DFT (r2SCAN) predicts that Cu2GaAlO4 (copper gallium aluminum oxide) (P-3m1, #164) has an electron effective mass m* of 0.56 m0.
DFT (PBEsol) gives FeCoTe2 (iron cobalt telluride) (Imm2, #44) ((001)-plane biaxial strain: -1.2%) a maximum distance from Te to its first-shell neighbors of 2.655 angstrom and a perpendicular strain ε⊥ along the (001) normal of 0.992 %.
hybrid DFT (HSE06) predicts that LiTaF3 (lithium tantalum fluoride) (P63/mmc, #194) has a computed band gap of 0.00 eV.
DFT (PBEsol) gives KLaTi2O6 (P4/mmm) (+2.4% biaxial strain in the (001) plane) (remark: without LO-TO splitting) a highest optical phonon frequency at Γ of 767 cm⁻¹.
PET-MAD-S 1.6 (machine-learned potential) gives CsCl-type MgPd an enthalpy of formation of -0.74 eV/atom.
DFT (PBEsol) gives WN (P63mc) (+4.5% biaxial strain in the (0001) plane, other dimensions held) a density of states N(E) averaged over approximately EF ± 0.2 eV of 0.777 states/eV per atom, a mean magnitude of the group velocity on the Fermi surface of 3.452 10⁵ m/s, a strain energy per atom of 80.15 meV/atom and a ⟨σ∥⟩ (tension positive) of 23.11 GPa.
DFT (r2SCAN) predicts that NiTlSbO4 (R-3, #148) has a largest atomic spin magnetic moment of 1.670 μB.
WC gives nickel trialuminide (R-3m, #166) (uniaxial strain ∥ [0001]: +0.75%) a computed band gap of 0.00 eV. Experimentally, unstrained NiAl3 (Pnma) has a band gap of 0 eV (metallic, no gap).
DFT (PBE) predicts that Ti3BC2 (I4/mmm, #139) (at 16 GPa) has a density of states N(E) averaged over approximately EF ± 0.2 eV of 0.266 states/eV per atom.
RPBE gives CaCuO2 (P4/mmm) a volume of 12.5 Å3/atom.
DFT-LDA predicts that BiTaC2 (bismuth tantalum carbide) (P3m1, #156) (remark: doubtful: it includes the strain energy of another functional's geometry) has an enthalpy of formation of 0.84 eV/atom.
DFT (r2SCAN) predicts that Mn2SSe (R-3m, #166) ((0001) biaxial strain, ε∥ = +4.5%, ε⊥ = 0) has a net magnetic moment μ of 0.00 Bohr magnetons per atom.